Computed values

rVV10 gives a 2D sheet of monoclinic V$_2$ZrHfS$_8$ (space group C2/m) (1-layer) a cleavage energy of 0.44 J m-2.